Simulation summary

Compound, Symmetry, Case, Functional, Remark, Result
NiAl intermetallic, Pm-3m, "random distribution of interstitial carbon, 11.8 per 100 lattice sites, begun on the site that a learned potential chose", LDA on PBEsol geometries, "the interstitials may not be on their most stable site; many interstitials left their starting site; many defects may have changed form on relaxing; a cell changed shape, which a film might not allow", density of states at the Fermi level 0.37 states/(eV atom)
wurtzite AlN, P63mc, "interstitial H next to interstitial N, charge +1, spin 1/2, about C1 symmetry, nucleus: N with 1 N at 1.34 Å and 2 Al at 1.85 to 1.86 Å, part of the defect and with the most spin", HSE, -, net p spin on the atom (in its PAW sphere) 0.433 electrons
bulk Ge (Fd-3m) containing C_Ge defects at a site fraction of 1.56% (6.8×10²⁰ cm⁻³), -, "periodic array of neutral dopants, at the undoped r2SCAN lattice, no spin-orbit coupling, conduction band edge taken at L", TASK on r2SCAN geometries, the same calculation in HSE06 missed its lab check; other states lie between the host-like edges; the band edge that is followed isn't the host's outermost in this method, computed change in the band gap on doping (between the host-like band edges) -0.085 eV
reaction SiBr2Cl* → SiBr2* + Cl* on Si-terminated ZrSi2(021) (axes c < a < b), -, -, rev-vdW-DF2, not checked against measurements, reaction energy (each species adsorbed separately) -0.72 eV
tantalum replacing one molybdenum atom 2.3 Å below the tetragonal MoSi2(110) surface terminated by molybdenum and silicon, -, -, RPBE on rescaled rev-vdW-DF2 geometries, the same calculation in rev-vdW-DF2 missed its lab check on pure metals, "substitution energy (Ta taken from solid Ta, Mo returned to solid Mo) 0.44 eV; segregation energy (from the like site 4.6 Å deep, negative if this site is favored) -0.01 eV"
a-In–Ga–Zn–O with cation ratio In:Ga:Zn = 1:2:1, -, "O atom (bonded to 1 In and 2 Ga; 2.49 Å from the defect) at an O vacancy holding one H (charge -1; as H on metal; the missing O was bonded to 1 In, 2 Ga and 1 Zn; nearest metals Ga at 1.8 Å, In at 2.0 Å, In at 2.2 Å, Zn at 2.5 Å and In at 3.2 Å)", r²SCAN, "not checked against measurements; a learned potential made the glass; the structure isn't a minimum in HSE06; metals trap two of the electrons, and in HSE06 such forms are almost never as stable as charge +1; without the cell's charged background, about 0.2 eV higher per unit of positive charge; with the core hole its sign may differ", initial-state O 1s binding-energy shift (relative to its element's mean in the defect-free film) -0.56 eV; initial-state O 1s binding-energy shift (relative to the same atom without the defect) -0.21 eV
bare Ru(0001), -, "reaction HfCp(NMe2)3 → C11H22HfN3* + H* (by C-H scission; HfCp(NMe2)3 = (cyclopentadienyl)tris(dimethylamido)hafnium) at a full inhibitor layer of aniline (bound by aniline → C6H6N* + ½ H2; 1.9 per nm²), 1.57 nm² cell, gas at 10 Pa", transition-state theory on rev-vdW-DF2//r2SCAN+rVV10, not checked against measurements; assumes that the H is carried off; with estimated vibrations, "log10 of the net rate per site in s⁻¹, ignoring competing reactions (150 °C) -2.5; log10 of the net rate per site in s⁻¹, ignoring competing reactions (250 °C) -3.4; log10 of the net rate per site in s⁻¹, ignoring competing reactions (350 °C) -3.9"
Mo, Im-3m, "v_Mo defect, in a larger cell of 250 sites", GGA-PBEsol, "the same calculation in r2SCAN missed its lab check on diffusion in compounds, but not in pure metals", formation energy 2.98 eV